Simulation summary

At the r2SCAN+SOC level, CoHf$_4$Ni (space group I422) shows a MAE per unit volume of -1.77 MJ/m³, a magnetocrystalline energy of -1.2 meV per magnetic atom and a spin-only magnetisation of 0.12 T. At the r2SCAN+SOC level, CaCl$_5$InMn (space group C2/c) shows a MAE per unit volume of 0.012 MJ/m³ and a magnetocrystalline energy of 0.017 meV per magnetic atom.